Simulation summary

## hexagonal lanthanum oxide in P-3m1, tungsten substituting for lanthanum (W$_{\mathrm{La}}$)
DD-RSH-CAM results
distance from the W atom to its nearest neighbour, O (charge -1): 1.98 Å
displacement of the W atom from the lattice site (charge -1): 1.05 Å
distance from the W atom to its nearest neighbour, O (charge -2): 2.07 Å
displacement of the W atom from the lattice site (charge -2): 1.12 Å
distance from the W atom to its nearest neighbour, O (charge -3): 1.94 Å
displacement of the W atom from the lattice site (charge -3): 0.61 Å

## BiPh3 adsorbed on bare Cu(111), coverage 0.67 per nm², intact
r2SCAN+rVV10 results
remark: at best metastable, as a reacted form is lower in r2SCAN+rVV10
net Bader charge on the adsorbate: 0.19 e
work function change on adsorption: -0.96 eV

## an isolated pair of neutral Ni and Bi atoms, lowest electronic state found, head-on collision, by centre-of-mass energy
scalar-relativistic CCSD(T) results
remark: not checked against measurements; lacks spin-orbit coupling, which matters here; less sure, as one determinant describes the pair poorly
distance of closest approach (at 1 eV): 1.925 Å
distance of closest approach (at 3 eV): 1.811 Å

## nitrogen incorporated in place of oxygen in an amorphous In-Zn-O network (In-to-Zn ratio of 1 to 2), at an O site originally bonded to Zn at 1.95 Å, Zn at 1.98 Å, In at 2.17 Å, In at 2.28 Å
r2SCAN results
remark: a learned potential made the glass; not checked against measurements, and a related check on crystals missed; a single hole may be bound too weakly; one site in one model; in a larger cell the conduction band may take its electrons
transition level below conduction band (0/-1): -0.21 eV
transition level above valence band (0/-1): 1.14 eV

## gas-phase ligand exchange Pt(CH3)3Cp + AlH3 → PtH(CH3)3 + AlH2Cp
PBE0-D3(BJ)//ωB97X-D3(BJ) results
remark: not checked against measurements; a species has a lower, rearranged form
reaction enthalpy at 298 K: 76.1 kJ/mol

## elementary step C$_{2}$H$_{4}$* → 2CH$_{2}$* on the Mo(321) surface
rev-vdW-DF2 results
C-C distance in the transition state (breaking bond): 2.66 Å
magnitude of the transition state's imaginary frequency (rigid slab): 106 cm-1
net Bader charge on the adsorbate in the transition state: -1.39 e
zero-point correction to the forward barrier: -0.14 eV

## gas-phase dissociation Hf(CH2SiMe3)Cl3 → HfCl3 + CH2SiMe3
B2GP-PLYP-D3(BJ)//ωB97X-D3(BJ) results
remark: not checked against measurements
bond dissociation energy at 0 K: 3.62 eV

## gas-phase dissociation AlMeEt → AlEt + CH3
CCSD(T)//ωB97X-D3(BJ) results
remark: not checked against measurements
bond dissociation energy at 0 K: 1.86 eV

## a-SiO$_{2}$ surface at a coverage of 4.1 Si-CH$_{3}$ nm⁻², etch step (*O)3Si(CH3) + HCl(g) → (*O)3SiCl + CH4(g) (HCl replacing CH3), at the Si that starts bonded to O at 1.61, O at 1.64, O at 1.66 and C at 1.84 Å, whose 1.84 Å bond breaks, 1.45 nm² cell
transition-state theory on rev-vdW-DF2//r2SCAN+rVV10 results
remark: r2SCAN+rVV10 missed its lab check on barriers; may include the release of crowding strain; one patch of a glass that a learned potential made; one site of one small amorphous model
log10 of the rate of crossing the barrier in s⁻¹ (from the gas at 1 Torr, per free site, 25 °C): -27.5
log10 of the rate of crossing the barrier in s⁻¹ (from the gas at 1 Torr, per free site, 250 °C): -14.6
log10 of the rate of crossing the barrier in s⁻¹ (from the gas at 1 Torr, per free site, 600 °C): -7.6
log10 of the rate constant of crossing the barrier in s⁻¹ (from the adsorbed state, 25 °C): -23.9
log10 of the rate constant of crossing the barrier in s⁻¹ (from the adsorbed state, 250 °C): -8.6
log10 of the rate constant of crossing the barrier in s⁻¹ (from the adsorbed state, 600 °C): -0.4

## zinc blende silicon carbide, oxygen substituting for carbon (O$_{\mathrm{C}}$), 3C polytype, charge +1, spin 1/2, about Td symmetry, nucleus: C with 4 Si at 1.88 to 1.89 Å, 3.59 Å from the atom with the most spin, mean of 6 alike
r2SCAN on HSE06 geometries results
remark: the cell is far too small for this state; in a test radical the isotropic part was over 25% off the all-electron value
isotropic ¹³C hyperfine coupling a: 16.9 MHz
axial ¹³C hyperfine coupling b (A∥ = a + 2b): -0.03 MHz

## CCCHCHCHCC(ads) on Ru(10-15)
rev-vdW-DF2 results
shortest bond from adsorbate C to surface Ru: 2.03 Å
longest C-C bond length within the adsorbate: 1.43 Å

## amorphous In-Zn-O with In:Zn = 1:1, In atom (bonded to 5 O; to 6 O without the defect; 2.53 Å from the defect) at an O vacancy holding one H (charge +1; as H on metal; the missing O was bonded to 4 In; nearest metals In at 2.1 Å, In at 2.1 Å, In at 2.4 Å, In at 2.5 Å and In at 3.6 Å)
HSE06 on r2SCAN geometries results
remark: such values missed their lab check, which had only other elements; a learned potential made the glass
quadrupole coupling C_Q of ¹¹⁵In: -252 MHz

## dissociation of adsorbed CH$_{2}$OH into CHOH* and H* on Si-terminated TaSi$_{2}$(10-12)
harmonic transition-state theory on optB88-vdW//rev-vdW-DF2 results
remark: the same calculation in rev-vdW-DF2 missed its lab check on barriers; the surface itself rearranges
log10 of the backward rate constant in s⁻¹ (300 °C, per site at unit coverages): 6.8

## the gas-phase dissociation GeHMe2Cl → GeHMe2 + Cl
r2SCAN-D4//ωB97X-D3(BJ) results
remark: not checked against measurements
bond dissociation energy at 0 K: 4.33 eV

## polar orthorhombic (Pca21) HfO2 with Sc on 12.5% of the cation sites and compensating vacancies on 3.12% of the O sites, stress-free, one quasi-random Hf28Sc4O62 cell, single domain, axis 1 the long one and 3 along the polarization as counted from fluorite
r2SCAN+rVV10 results
remark: not checked against measurements
elastic constant C44: 81 GPa
elastic constant C55: 78 GPa
elastic constant C66: 115 GPa

## β-silicon nitride in P6$_{3}$/m, iridium substituting for silicon (Ir$_{\mathrm{Si}}$), net spin 0 μB at charge +1 and 1 μB at charge 0
HSE06 + one-dimensional multiphonon theory results
remark: depends on where the coupling is taken; such values missed their lab check badly, and real capture can be far faster
direct multiphonon capture cross-section at 300 K (hole capture at charge 0): 8.7e-18 cm²
direct multiphonon capture cross-section at 150 K (hole capture at charge 0): 7.2e-18 cm²
direct multiphonon capture cross-section at 450 K (hole capture at charge 0): 1.3e-17 cm²
direct multiphonon capture coefficient at 300 K (hole capture at charge 0): 1e-10 cm³/s
activation energy of the capture cross-section near 300 K (hole capture at charge 0): 0.02 eV

## monoclinic HfO2 in P21/c, Cr on Hf's site, net spin 1 μB at charge +1 and 2 μB at charge 0
HSE06 results
remark: the host also self-traps holes; such barriers missed their lab check, and real ones can be far lower
classical capture barrier from the configuration-coordinate curves (hole capture at charge 0): 0.03 eV
Marcus capture barrier (hole capture at charge 0): 0.04 eV

## gaseous ZrCl3I, name: trichloroiodozirconium
ωB97M-V//ωB97X-D3(BJ) results
Zr 4d share of the extra electron's orbital in the relaxed anion: 70 %
Cl 3p share of the extra electron's orbital in the relaxed anion: 11 %
I 5p share of the extra electron's orbital in the relaxed anion: 6 %
Zr 5s share of the extra electron's orbital in the relaxed anion: 4 %
share of the extra electron's orbital in the relaxed anion that lies outside the free atoms' occupied shells: 9 %
root-mean-square radius of the extra electron's orbital in the relaxed anion: 1.7 Å

## H-elimination step cyclo[CCCH$_{2}$CH$_{2}$CCHCH$_{2}$CH$_{2}$]* → cyclo[CCCH$_{2}$CH$_{2}$CHCCH$_{2}$CH]* + H* on an Ir(211) slab
harmonic transition-state theory on rev-vdW-DF2 results
remark: this method missed its lab check on barriers
log10 of the forward rate constant in s⁻¹ (200 °C): 6.5
log10 of the forward rate constant in s⁻¹ (300 °C): 7.6
log10 of the forward rate constant in s⁻¹ (400 °C): 8.5
log10 of the backward rate constant in s⁻¹ (300 °C, per site at unit coverages): 4.2

## clean p(2×2) Ge(100) with tilted (buckled) surface dimers and adsorbed TaF$_{5}$, coverage 0.78 per nm², intact
r2SCAN+rVV10 results
deformation energy of the surface: 0.25 eV
deformation energy of the adsorbate: 1.24 eV
interaction energy of the deformed adsorbate and surface: -2.62 eV
nonlocal dispersion term of the adsorption energy: -0.27 eV
zero-point energy change on adsorption: 0.00 eV
highest harmonic wavenumber of the adsorbate: 710 cm-1

## the aqueous cleavage of the Si-N bond of Si(OSiH3)3-NHSiH3 (a cluster model of silicon oxynitride) by water (helped by H3PO4), 3 further explicit waters, etchant at 1 mol/L, associative path
PBE0-D3(BJ)/SMD//B3LYP-D4 results
remark: this method missed its lab check; the change with temperature is unreliable; ωB97M-V's Si-N barriers are far below those from measured etch rates
log10 of the Eyring rate per bond in s⁻¹ (80 °C, 1 mol/L of etchant): 1.1
log10 of the Eyring rate per bond in s⁻¹ (160 °C, 1 mol/L of etchant): 1.3

## the gas-phase reaction MoCl5 + H2O → MoCl4(OH) + HCl
transition-state theory on CCSD(T)//PBE0-D3(BJ) results
remark: not checked against measurements; the barrier from the reactants' complex may be much higher
log10 of the rate per molecule in s⁻¹ under 100 Pa of the co-reactant (200 °C): 0.3
log10 of the rate per molecule in s⁻¹ under 100 Pa of the co-reactant (300 °C): 0.7
log10 of the rate per molecule in s⁻¹ under 100 Pa of the co-reactant (400 °C): 1.1

## amorphous multicomponent oxide with In, Ga and Zn cations in a mole ratio of 1:3:6, O atom (bonded to 1 In, 1 Ga and 1 Zn; 3.36 Å from the defect) at an O vacancy holding one H (charge -1; as H on metal; the missing O was bonded to 1 In, 2 Ga and 1 Zn; nearest metals Ga at 1.7 Å, Ga at 1.7 Å, Zn at 1.9 Å, In at 2.6 Å and Ga at 3.2 Å)
r2SCAN results
remark: not checked against measurements; a learned potential made the glass; metals trap two of the electrons, and in HSE06 such forms are almost never as stable as charge +1; without the cell's charged background, about 0.2 eV higher per unit of positive charge; with the core hole its sign may differ
initial-state O 1s binding-energy shift (relative to its element's mean in the defect-free film): -0.55 eV
initial-state O 1s binding-energy shift (relative to the same atom without the defect): -0.26 eV

## Sr4Hf3O10 in P21/c
DD-PBE0 on r2SCAN+rVV10 geometries results
remark: the Ruddlesden-Popper cell can't hold tilts that may lower it
calculated band gap: 6.43 eV

## Mg$_{5}$Ga$_{2}$ (pentamagnesium digallide) in Ibam, r2SCAN structure, axes c < a < b
HSE06 results
ballistic conductance per area (across the (111) plane): 0.463 ×10¹⁵ S/m²

## SrTiO$_{3}$ in its perovskite form, (001) film clamped to the lattice of SrRuO3, space group Cc
PBEsol results
remark: not checked against measurements; its symmetry isn't settled
strain energy relative to the stress-free cell: -0.1 meV per formula unit
mean in-plane stress (positive if tensile): 0.3 GPa
imposed biaxial strain (positive if tensile): 0.19 %

## Gd-doped wurtzite Al$_{0.75}$Sc$_{0.25}$N with Gd on 12.5% of cation sites, stress-free, one quasi-random Al30Sc12Gd6N48 cell, single domain
PBEsol results
remark: the same calculation in r2SCAN+rVV10 missed its lab check
piezoelectric constant d33: 27.7 pm/V
piezoelectric constant d31: -10.5 pm/V
piezoelectric constant d15: -3.5 pm/V
piezoelectric constant d33,f of a clamped film (along c): 13.89 pm/V

## isolated neutral Ne–Tl diatomic system, lowest electronic state found, classical scattering by the repulsive part of the potential, by centre-of-mass energy
scalar-relativistic PBE0 results
remark: not checked against measurements
momentum-transfer cross section (at 100 eV): 3.76 Å²
momentum-transfer cross section (at 300 eV): 2.24 Å²
momentum-transfer cross section (at 1000 eV): 1.15 Å²
momentum-transfer cross section (at 3000 eV): 0.565 Å²

## reaction Al(CH$_{3}$)$_{2}$Cl(g) + SiH$_{2}$Cl$_{2}$(g) → Al(SiHCl$_{2}$)(CH$_{3}$)Cl(g) + CH$_{4}$(g)
ωB97X-D3(BJ) results
reaction entropy at 298 K and 1 bar: -13.1 J/(mol K)
zero-point contribution to the reaction enthalpy: 4.5 kJ/mol

## SnF$_{4}$(s) in I4/mmm, etch reaction SnF4(s) + TMEDA(g) → SnF4(TMEDA)(g) (TMEDA = tetramethylethylenediamine)
RPBE//r2SCAN+rVV10 results
remark: only r2SCAN+rVV10 has a lab check's verdict
overall reaction energy per atom removed: -1.15 eV

## hexagonal gallium nitride, iridium interstitial defect (Ir$_{\mathrm{i}}$), net spin 0 μB at charge +1 and 1 μB at charge 0
HSE06 results
remark: a lower electronic state was found; such energies were too low in their lab check
vertical emission energy if radiative (electron capture at charge +1): 0.10 eV
vertical photoionization energy (electron release from charge 0): 2.27 eV
vertical emission energy if radiative (hole capture at charge 0): 0.95 eV
vertical photoionization energy (hole release from charge +1): 3.11 eV

## gaseous Al(C2H5)Cl2
ωB97X-D3(BJ) results
dipole moment: 2.18 D